Computed values

Calculations on Cs1 K1 Se3 (Cm) with HSEsol yield a calculated band gap of 1.42 eV. Calculations on tantalum(V) oxide (Cmmm) with PBE0+D3(BJ)-ATM yield a calculated band gap of 4.40 eV. In experiments on Ta2O5 (phase not stated), the band gap is 3.9 eV. With PBE, we obtain for a (001) slab of Al5 Cu1 (roughly 13 Å in thickness, a {111} face of the cubic parent, outermost aluminum substituted with gallium) a calculated band gap of 0.00 eV. Calculations on a sheet of HfZr2Se5Te (Cm) (2 layers) with PBE yield a calculated band gap of 0.00 eV. Calculations on rock-salt gallium(III) nitride with PBEsol yield a calculated band gap of 0.52 eV. As measured, GaN (P63mc) has a band gap of 3.36 eV (300 K, direct). With PBE0+D3(BJ)-ATM, we obtain for the (11-20) surface plane of ordered ZnSe0.5S0.5 (P3m1) (film thickness 3.9 Å) a calculated band gap of 4.71 eV. Calculations on the (110) surface plane of zinc tin antimonide (I-42d) (film thickness 8.9 Å) with HSEsol yield a calculated band gap of 0.50 eV. In the lab, bulk ZnSnSb2 (chalcopyrite, I-42d) shows a band gap of 0.4 eV. With HSE06@PBE, we obtain for the (111) surface plane of elemental silicon (9.4 Å layer with hydrogen surface passivation) a calculated band gap of 1.75 eV. In experiments on bulk Si (Fd-3m), the band gap is 1.11 eV (300 K).